[TM] C3Ta2Ti [P-3m1, no. 164], neutral Ti-on-Ta antisite (Ti_Ta) (site 1 of 2), 48-atom host supercell: N(E) within ~0.4 eV of EF = 0.305 states/eV per atom
[r²SCAN+SOC] ordered Ba0.75Sr0.25Mg2 [R3m, no. 160]: N(E) within ~0.4 eV of EF = 0.832 states/eV per atom
[optB88-vdW] GeNb2Ru3Si2Ta [Amm2, no. 38]: N(E) within ~0.4 eV of EF = 0.694 states/eV per atom
[HSE06 hybrid DFT] C2N4TaZr5 [P-6m2, no. 187]: N(E) within ~0.4 eV of EF = 0.195 states/eV per atom
[HSE06 hybrid DFT] B4InSb5 [Cm, no. 8], Al substitutional on B (Al_B) (site 2 of 2), 1/12 substitution: N(E) within ~0.4 eV of EF = 0.040 states/eV per atom
[BLYP] Bi2NaO6Ru [R3, no. 146], Se substitutional on O (Se_O) (3-fold site), 1/18 substitution: N(E) within ~0.4 eV of EF = 0.480 states/eV per atom
[DFT (PBEsol)] Sr2PtZn [Amm2], Hg substituting for Zn, 1 in 6: N(E) within ~0.4 eV of EF = 0.539 states/eV per atom
[r2SCAN meta-GGA] Cu3Sn [I4/mmm, no. 139], neutral Cu-site vacancy (V_Cu) (site 1 of 2), 32-atom host supercell: N(E) within ~0.4 eV of EF = 0.249 states/eV per atom
[rev-vdW-DF2] NiTi2 [Fd-3m, no. 227]: N(E) within ~0.4 eV of EF = 1.514 states/eV per atom
[TM] MgP3Rh4Y2 [C222, no. 21], Hf substitutional on Y (Hf_Y), 1/6 substitution: N(E) within ~0.4 eV of EF = 0.452 states/eV per atom
[r²SCAN+SOC] Ag9Al2Sn [P4/mmm, no. 123], neutral C interstitial (C_i), 24-atom host supercell: N(E) within ~0.4 eV of EF = 0.275 states/eV per atom
[DFT (PBEsol)] HfNi4Si2 [P42/mnm], neutral Ni vacancy, 28-atom cell: N(E) within ~0.4 eV of EF = 0.745 states/eV per atom
[HSE06 hybrid DFT] BiRhS2 [R-3m, no. 166], O substitutional on S (O_S), 1/14 substitution: N(E) within ~0.4 eV of EF = 0.124 states/eV per atom
[r2SCAN meta-GGA] Ag4Cu4PO5 [C2], far pair (remark: doubtful: the cells may be in different spin or electronic states, so their differences needn't come from the stated change): N(E) within ~0.4 eV of EF = 0.282 states/eV per atom, pair binding energy (negative = bound) = -0.723 eV
[HSE06 hybrid DFT] B4UW [Cmmm, no. 65], neutral B-site vacancy (V_B) (site 1 of 3), 24-atom host supercell: N(E) within ~0.4 eV of EF = 0.281 states/eV per atom, spin polarization near EF = 1.39 %, largest on-site spin moment = 1.583 μB
[WC] C11b PdTi2, Hf substitutional on Ti (Hf_Ti), 1/18 substitution: N(E) within ~0.4 eV of EF = 0.785 states/eV per atom